Calculated properties

Task: estimate the DFT (r2SCAN) result for Ta2MnAl3 (R-3m).
Answer: magnetization M 0.00 μB per atom